DFT results

According to r2SCAN+rVV10 on rescaled rev-vdW-DF2 geometries, a layer of atomic O on the Ni-terminated δ-Ni2Si(100) surface (axes b < a < c, 5.7 O atoms/nm²) (remark: the same calculation in rev-vdW-DF2 missed its lab check on pure metals; the clean slab may be magnetic; metastable, as a structure with a displaced host atom lies lower) has a mean adsorption energy per O atom (O taken from gaseous H2O minus H2, negative if exothermic) of -0.22 eV. According to rev-vdW-DF2, a layer of atomic O on the Al-terminated γ-TiAl(110) surface (indices of the four-atom cell, 4.4 O atoms/nm²) (remark: this method missed its lab check on pure metals) has a mean adsorption energy per O atom (O taken from gaseous H2O minus H2, negative if exothermic) of -1.98 eV.